Computed values

formula & space group & case & theory & remark & result \\
\hline
half-Heusler LiAlSi & - & - & strained cells' stresses (r2SCAN) & - & longitudinal elastic constant c$_{l}$ (input to AMSET) 150 GPa \\
trigonal NiAsO$_{3}$ & No. 162 & temperature: 300, grain: 50 & r2SCAN+U & without scattering by spins & maximum directional κ$_{L}$ at 300 K from the r2SCAN+U phonon Boltzmann transport equation 21.25 W/m·K; average lattice thermal conductivity of the isotopically pure crystal at 300 K (BTE, r2SCAN+U) 19.26 W/m·K; κ$_{ph}$,a (300 K, r2SCAN+U BTE) 21.25 W/m·K; lattice thermal conductivity along the b axis at 300 K (BTE, r2SCAN+U) 21.25 W/m·K; κ$_{L}$ along c at 300 K (r2SCAN+U, phonon BTE) 14.77 W/m·K \\
monoclinic BiSb$_{7}$Te$_{12}$ & No. 12 & - & r2SCAN+rVV10 with the gap of HSE06, with independent particles & - & optical constant k of the film at 248 nm 2.02; film refractive index at 248 nm 0.69 \\
monoclinic Fe$_{13}$Co$_{2}$ & No. 12 & - & r2SCAN, from the optical spectrum & - & intraband plasma energy ħω_p 6.00 eV \\